Task: estimate the rev-vdW-DF2 result for cyclo[C(CH₂CH)CHCHCHCH]* → cyclo[C(CH₂C)CHCHCHCH]* + H* on Ir(100).
Answer: breaking C-H bond distance at the TS 1.41 angstrom, ν_imag of the transition state (magnitude, slab frozen) 697 cm-1, q_Bader(ads) at the TS -0.33 e and ΔZPE‡ (forward) -0.14 eV